Computed values

ordered Sc₀.₅In₀.₅N in #156 was studied in PET-OMat-S (machine-learned potential) (remark: without LO-TO splitting), where its ω_max(Γ) equals 556 cm-1.
Within DFT (r2SCAN), Al₄NP₂Sb in #115 (remark: without LO-TO splitting) is found to have an ω_max(Γ) of 500 cm-1.
Within DFT (PBEsol), CdPb₂SSe₂ in #164 (remark: without LO-TO splitting) is found to have an ω_max(Γ) of 210 cm-1.
NbPd₂Ti₃ in #123 was studied in hybrid DFT (HSE06) (remark: without LO-TO splitting), where its ω_max(Γ) equals 287 cm-1.
CuTa₂W₂ in #139 was studied in DFT (PBEsol) (remark: without LO-TO splitting), where its ω_max(Γ) equals 202 cm-1.
SSe₅Ti₃ in #156 (under 2 GPa pressure) was studied in r²SCAN+D3(BJ) (remark: without LO-TO splitting), where its ω_max(Γ) equals 367 cm-1.
Within DFT (r2SCAN), CMgTi₃ in #221 (remark: without LO-TO splitting) is found to have an ω_max(Γ) of 638 cm-1.
Within DFT (PBEsol), HfMg₂Zn₃ in #123 (remark: without LO-TO splitting) is found to have an ω_max(Γ) of 243 cm-1.
Within PET-OMat-S (machine-learned potential), Ga₃La₂Mg in #123 (remark: without LO-TO splitting) is found to have an ω_max(Γ) of 203 cm-1.
Within DFT (r2SCAN), In2B3P4As in R3m (remark: without LO-TO splitting) is found to have an ω_max(Γ) of 748 cm-1.
ordered Ga₀.₄Al₀.₆N in #139 (under 2 GPa pressure) was studied in DFT (PBEsol) (remark: without LO-TO splitting), where its ω_max(Γ) equals 770 cm-1.
Ta2Si3C5 in P3m1 (-1.5% uniaxial strain along [0001]) was studied in DFT (r2SCAN) (remark: without LO-TO splitting), where its ω_max(Γ) equals 841 cm-1.